Computed values

crystal  space group  case  functional  result
AgBC<sub>4</sub>N<sub>4</sub>  P-43m, cubic  -  r²SCAN  lowest zone-centre optic mode frequency (negative when imaginary) 38.48 1/cm; direction-averaged optical dielectric constant 2.436; polarization-averaged long-wavelength refractive index 1.561; Δn (n<sub>e</sub> − n<sub>o</sub>) 0.000
barium tin iodide (BaSn<sub>2</sub>I<sub>6</sub>)  R-3m, rhombohedral  -  rVV10  lowest zone-centre optic mode frequency (negative when imaginary) 16.62 1/cm
cadmium platinum silicide (CdPt<sub>2</sub>Si<sub>2</sub>)  C2/m, monoclinic  cell parameters taken from MgPt<sub>2</sub>Si<sub>2</sub>  PET-OMAD-S (machine-learned potential)  lowest zone-centre optic mode frequency (negative when imaginary) 64.31 1/cm
intermetallic MgYZn<sub>2</sub>Ga  I-4m2, tetragonal  -  HSE06  lowest zone-centre optic mode frequency (negative when imaginary) 92.34 1/cm
Ba<sub>2</sub>ScO<sub>3</sub>F  P4/nmm, tetragonal  ε = -2.4% along [001], all other strain components zero  HSE06  lowest zone-centre optic mode frequency (negative when imaginary) 45.65 1/cm
ScAgGa  P-6m2  -0.75% uniaxial strain along [1-100]  LDA  lowest zone-centre optic mode frequency (negative when imaginary) 92.11 1/cm
silver manganese indium telluride (AgMn<sub>2</sub>InTe<sub>4</sub>)  I-42m, tetragonal  (001)-plane biaxial strain: -1.5%  PBEsol  lowest zone-centre optic mode frequency (negative when imaginary) 34.43 1/cm
RbBeCl3  Cmc21  +2.4% uniaxial strain along [001], other dimensions held  r²SCAN  lowest zone-centre optic mode frequency (negative when imaginary) 40.39 1/cm; direction-averaged optical dielectric constant 2.405; polarization-averaged long-wavelength refractive index 1.551
intermetallic Au<sub>2</sub>NiGa  P4/mmm, tetragonal  cell parameters taken from Ir<sub>2</sub>NiGa  PBEsol  lowest zone-centre optic mode frequency (negative when imaginary) -49.54 1/cm
AlB2-type ScZn<sub>2</sub>  -  biaxially strained by -3% in the (0001) plane, cell otherwise fixed  HSE06  lowest zone-centre optic mode frequency (negative when imaginary) 117.7 1/cm
intermetallic Y<sub>2</sub>ZnIn<sub>3</sub>  Cm, monoclinic  -  SevenNet-0 (machine-learned potential)  lowest zone-centre optic mode frequency (negative when imaginary) 50.40 1/cm
iridium indium oxide (IrInO<sub>4</sub>)  I4<sub>1</sub>md, tetragonal  -  HSE06  lowest zone-centre optic mode frequency (negative when imaginary) 106.7 1/cm